1. adsorbate-free monoclinic HfO2(-111) surface, ordered monolayer of the amine C6H7N (R-NH2 → RNH2*, R = phenyl), packing density 2.29 molecules/nm², 1 per supercell: optB88-vdW on rev-vdW-DF2 geometries (remark: not checked against measurements) energy of reaction per attached molecule starting from the unfunctionalised substrate and the gas (negative if downhill) -1.83 eV
2. clean Cu(100) single-crystal surface, ordered monolayer of the phosphonic acid C11H25O3P (R-PO(OH)2 → RPO3H* + ½ H2, R = undecyl), packing density 5.26 molecules/nm², 2 per supercell: optB88-vdW on rev-vdW-DF2 geometries (remark: not checked against measurements; a proton has passed between the heads, so the equation gives their average form) energy of reaction per attached molecule starting from the unfunctionalised substrate and the gas (negative if downhill) -3.07 eV
3. pristine (0001) face of the α polymorph of Al2O3, ordered monolayer of the carboxylic acid C12H24O3 (R-COOH → RCOO* + H*, R = 11-hydroxyundecyl, H* on a surface anion), packing density 3.41 molecules/nm², 2 per supercell: rev-vdW-DF2 (remark: not checked against measurements) energy of reaction per attached molecule starting from the unfunctionalised substrate and the gas (negative if downhill) -3.23 eV, reaction energy per unit area relative to the uncoated surface and gas-phase molecules (negative = favorable) -11.0 eV/nm²